DFT results

We ran HSE06 + SOC on the junction between Ga0.1875In0.8125As and In0.125Al0.875As0.6875Sb0.3125 on InP(001) and found that its electron barrier from the first layer into the second is 0.993 eV, its hole barrier from the first layer into the second is 0.169 eV, its theoretical first layer's gap is 0.421 eV and its theoretical second layer's gap is 1.58 eV.